Task: estimate the LDA result for a film, in (110) orientation, of Mo (about 9 Å thick, with titanium in place of the outermost molybdenum).
Answer: density of states within about 0.2 eV of the Fermi level 1.568 states/eV per atom